Computed values

crystal & space group & method & absorption of a small sphere in water (400 to 700 nm) [μm²/μm³] & absorption of a small sphere in water (700 to 1350 nm) [μm²/μm³] \\
\hline
Pt3 Rh1 Se8 & R-3m & r²SCAN+rVV10 & 12 & 4.1 \\
CaAgAu4 & F-43m & r2SCAN & 25 & 3.7 \\
Au3 Ta1 Zn2 & P4/mmm & r2SCAN & 20 & 2.9 \\
Mg4 Pd15 Sb1 & P4/mmm & r2SCAN & 16 & 5.0 \\